According to r2SCAN, AgIrSc3 in Cmcm has a ΔHf of -0.55 eV per atom.
At the r2SCAN level, LiAgSc2Se4 in P2/m shows a ΔHf of -1.53 eV per atom.
At the r2SCAN level, Cu2Pd2ZrHf2As4 in Pm shows a ΔHf of -0.71 eV per atom.
According to r2SCAN+rVV10, BiCoLa3 in I4/mcm has a ΔHf of -0.53 eV per atom.
At the r2SCAN level, Pd6MgLa in P4/mmm shows a ΔHf of -0.62 eV per atom.
At the r2SCAN level, Ti2Tl2O5 in C2/m shows a ΔHf of -2.46 eV per atom.
According to r2SCAN, AuPdZrSc in Pmm2 has a ΔHf of -0.72 eV per atom.
At the r2SCAN level, Sn6Co6Ti in P6/mmm shows a ΔHf of 0.04 eV per atom.